DFT results

Q: What does r²SCAN + Boltzmann transport give for Ir-terminated MnP-type IrSi(101) with a flat, clean surface (cut with its top layer 0.21 Å above the next (Si) layer, primitive surface cell) (remark: this method missed its lab check on pure metals)?
A: The diffuseness 1 - p of electron scattering (share of drift momentum lost, 0 if specular) is 0.625, the added resistivity times thickness per surface of a thick film (averaged over current directions) is 20.79 μΩ cm nm, the added resistivity times thickness per surface of a thick film (current along [010]) is 0.63 μΩ cm nm, the added resistivity times thickness per surface of a thick film (current along [10-1]) is 41.05 μΩ cm nm, the diffuseness 1 - p of electron scattering (share of drift momentum lost, 0 if specular) (before relaxation) is 0.629 and the added resistivity times thickness per surface of a thick film (if it were fully diffuse) is 33.29 μΩ cm nm.

Q: What does r²SCAN with half a core hole give for an O atom (neighbours Ga at 1.86 Å (which has 4 O), In at 2.10 Å (5 O), In at 2.15 Å (5 O)) in a-InGaZnO₄ (cooling rate 270 K/ps) (pristine structure from quench run 1, 1 eV line broadening, absolute energy scale set by the measured peak of ZnO) (remark: not checked against measurements; a learned potential made the glass)?
A: The peak cross-section of the O K-edge absorption (1st of 2 peaks) is 0.79 Mb and the peak cross-section of the O K-edge absorption (2nd of 2 peaks) is 1.23 Mb.

Task: estimate the r²SCAN+rVV10 result for the reaction Cl* + Si2H6 → H* + SiH2(SiH3)Cl on Si(100)-2×1:Cl, with a single Cl on every dimer atom (1.18 nm² supercell).
Answer: length of the new H-Si bond in the product 1.49 Å

Task: estimate the ωB97M-V//ωB97X-D3(BJ) result for the gas-phase dissociation SnCl2Br2⁺ → SnClBr2 + Cl⁺ (remark: not checked against measurements).
Answer: dissociation energy at 0 K 5.98 eV

Q: What does RPBE//rev-vdW-DF2 give for SiN(CH3)2 adsorbed on Si-terminated C49-TiSi2(021) (axes a < c < b) (remark: the same calculation in rev-vdW-DF2 missed its lab check)?
A: The formation energy (against CH4(g), NH3(g), SiH4(g) and H2(g)) is 1.60 eV.

Task: estimate the LAK ΔSCF on r²SCAN geometries result for an O atom (bonded to 3 Al at 1.85 to 2.10 Å and 1 W at 2.11 Å; 2.1 Å into the amorphous Al2O3 from the electrode's outer plane) in a stack of metal-insulator-metal stack (amorphous Al₂O₃, W(110) electrodes, O excess of 6.2 atoms/nm²) (remark: atoms' shifts narrowly missed their lab check; one small model of the interface; the stack has a lower, rebuilt form; the shift's zero is unsure by a few tenths of an eV).
Answer: core-level O 1s binding-energy shift (relative to the mean line 3 to 5.5 Å from the metal in the amorphous Al2O3) -1.11 eV

Q: What does r²SCAN + Landauer transport give for the D022 Al3Ti(112) / 2.4 O atoms per nm² / D022 Al3Ti(112) junction (from bottom to top, no twist between close-packed directions, aligned leads) (remark: this method missed its lab check on sharp joins of pure metals; an idealized interface; it has moments that may be an artifact)?
A: The specific resistance is 1.09 fΩ m², the mean electron reflection probability is 35.9 % and the Landauer conductance per area is 0.3304 ×10¹⁵ S/m².

Task: estimate the HSE06 on r²SCAN+rVV10 geometries result for polar orthorhombic HfO₂ with Ti substituting for 6.25% of the cations ((111) film, +3% biaxial strain, Hf₃₀Ti₂O₆₄ SQS cell, homogeneous polarization switching with polar and spacer layers interchanged) (remark: not checked against measurements; may be too low, as this method's own top may lie elsewhere).
Answer: switching barrier 0.1 meV per formula unit

Task: estimate the rev-vdW-DF2 result for the reaction AlH2(MeCp)* → AlH2* + (MeCp)* on Al/Sc-terminated Al3Sc(111) (remark: this method missed its lab check; DFT didn't follow the whole path).
Answer: activation barrier from the adsorbed reactant 0.25 eV and energy of the transition state relative to the gas-phase reactant -1.56 eV

Q: What does ωB97X-D3(BJ) give for the reactant complex of the gas-phase ligand exchange IrF6 + BCl3 → IrClF5 + BCl2F (quartet)?
A: The B-F distance (bond that the reaction forms) is 1.42 Å and the B-F Mayer bond order (bond that the reaction forms) is 0.85.

Task: estimate the HISS result for platinum in an interstitial position (Ptᵢ) in quartz (silica) (P3₂21) (N↑ − N↓ equivalent to 1 μB at q = -1 and 0 μB at q = -2, higher-lying local minimum at q = -1) (remark: one charge is never the lowest (negative U); such values missed their lab check).
Answer: relaxation energy (charge -1, from the geometry of charge -2) 1.00 eV, Huang Rhys factor (charge -1, from the geometry of charge -2) 41, effective phonon energy (charge -1, along the -1/-2 configuration coordinate) 18 meV, relaxation energy (charge -2, from the geometry of charge -1) 1.10 eV, Huang Rhys factor (charge -2, from the geometry of charge -1) 47 and effective phonon energy (charge -2, along the -1/-2 configuration coordinate) 17 meV

Q: What does RPBE + transition-state theory with r²SCAN vibrations give for the Ni vacancy on Si-terminated MnP-type NiSi(011) (ideal cut, lowest-energy termination) (remark: the same calculation in r2SCAN missed its lab check on pure metals' adatoms; a lower path may exist)?
A: The log10 of the defect's own diffusion coefficient in cm²/s at 300 °C (along [100]) is -10.0, the log10 of the surface mass-transport diffusivity δD in cm³/s at 100 °C (along [100], stoichiometric crystal) is -31.5, the log10 of the surface mass-transport diffusivity δD in cm³/s at 300 °C (along [100], stoichiometric crystal) is -23.1 and the log10 of the surface mass-transport diffusivity δD in cm³/s at 400 °C (along [100], stoichiometric crystal) is -20.8.

Task: estimate the r²SCAN-D4//ωB97X-D3(BJ) result for the gas-phase dissociative electron attachment e⁻ + GaMe2(OSiMe3) → GaMe2 + OSiMe3⁻ (remark: not checked against measurements).
Answer: thermochemical threshold energy at 0 K 1.87 eV

Task: estimate the CCSD(T)//PBE0-D3(BJ) result for the gas-phase reaction ReI(CO)5 → Re(CO)5 + I.
Answer: bond dissociation enthalpy at 298 K 271.0 kJ/mol

Task: estimate the r²SCAN+rVV10 result for tetragonal (P42/nmc) ZrO2 with Si on 6.25% of the cation sites and Ce on 6.25% of the cation sites (stress-free, one quasi-random Zr28Si2Ce2O64 cell) (remark: the tetragonal cell is distorted, and is tetragonal only on average).
Answer: volume per cation site 33.95 Å³

Task: estimate the HSE06 on r²SCAN geometries result for an O atom (neighbours Zn at 1.91 Å (which has 4 O), Ga at 1.94 Å (4 O), Zn at 1.95 Å (4 O), Zn at 2.00 Å (3 O); 2.83 Å from the defect) at an O vacancy holding one H (charge +1; as H on metal; the missing O was bonded to 4 Zn; nearest metals Zn at 1.8 Å, Zn at 1.9 Å, Zn at 1.9 Å, Zn at 2.7 Å and Ga at 3.8 Å) in a-GaZnO (Ga:Zn = 1:5) (remark: such values missed their lab check; a learned potential made the glass; the sign means little, as η is near 1).
Answer: quadrupole coupling C_Q of ¹⁷O -2.08 MHz and field-gradient asymmetry η 0.98

Q: What does CCSD(T) with measured sublimation enthalpies give for the reaction Ru(CH2CHCHCH2)(PhEt)(g) + 24 O3(g) → Ru(s) + 12 CO2(g) + 8 H2(g) + 24 O2(g) (PhEt: ethylbenzene)?
A: The reaction enthalpy at 298 K is -86.75 eV.

Q: What does PBEsol ΔSCF on r²SCAN+rVV10 geometries give for a C atom (bonded to H and 2 N) of intact adsorbed imidazole on amorphous Al₂O₃ surface with OH at an areal density of 7.2 nm⁻² (adsorbate coverage of 0.90 per nm²) (remark: not checked against measurements; one small patch, and a learned potential made the glass; the surface is metastable, as it has a lower form)?
A: The core-level C 1s binding-energy shift (relative to C bonded to H and 2 N in gaseous imidazole) is 0.46 eV.

Task: estimate the r²SCAN ΔSCF result for an In atom (with a share of the trapped electrons; neighbours O at 2.22, 2.27, 2.29, 2.31, 2.35 and 2.44 Å; nearest metal Ga at 2.62 Å; 2.78 Å from the defect) at interstitial H (charge -1; as a hydroxyl; nearest metals Ga at 2.3 Å, Ga at 2.6 Å, Ga at 2.7 Å, In at 2.8 Å and Ga at 3.1 Å) in a-InGaO (In:Ga = 1:2) (remark: not checked against measurements; a learned potential made the glass; metals trap two of the electrons, and in HSE06 such forms are almost never as stable as charge +1; includes a lasting rearrangement of the glass; without the cell's charged background, about 0.2 eV higher per unit of positive charge).
Answer: core-level In 3d binding-energy shift (relative to its element's mean in the defect-free film) -0.41 eV

Q: What does r²SCAN+rVV10 give for a free-standing (001) film of 10 cation layers cut from rutile (P42/mnm) GeO2 (bare) (remark: not checked against measurements)?
A: The mean cation Bader charge in cation layer 1 (counted from the surface, mean of both faces) is 2.38 e, the mean cation Bader charge in cation layer 2 (counted from the surface, mean of both faces) is 2.53 e, the mean cation Bader charge in cation layer 3 (counted from the surface, mean of both faces) is 2.58 e, the mean cation Bader charge in cation layer 4 (counted from the surface, mean of both faces) is 2.58 e and the mean cation Bader charge in cation layer 5 (counted from the surface, mean of both faces) is 2.59 e.

Q: What does PBEsol + non-self-consistent spin-orbit coupling on rescaled r²SCAN geometries give for an unsupported 2.99-nm-thick nanosheet with (100) faces, made of niobium (Im3̄m) (number of atomic layers N = 18)?
A: The density of states at the Fermi level is 1.30 states/(eV atom).

Q: What does r²SCAN-D4//ωB97X-D3(BJ) give for the gas-phase DI channel e⁻ + SiF₂ClBr → 2e⁻ + SiF₂Cl⁺ + Br (remark: not checked against measurements)?
A: The thermochemical threshold energy at 0 K is 12.76 eV.

Task: estimate the scalar-relativistic r²SCAN result for the isolated neutral Ca–Br diatomic system (μ < 0 if Br is δ−, lowest-energy electronic solution found).
Answer: dipole moment (0.6 Å apart) -1.37 D, dipole moment (0.7 Å apart) -2.10 D, dipole moment (0.8 Å apart) -1.74 D, dipole moment (0.9 Å apart) -1.43 D, dipole moment (1 Å apart) 0.11 D and dipole moment (1.1 Å apart) -0.26 D

Q: What does r²SCAN + defect scattering theory give for cobalt at a substitutional site (CoAg) in silver (Fm3̄m) (remark: the functionals differ widely)?
A: The residual resistivity in the dilute limit is 0.485 μΩ cm per at.%.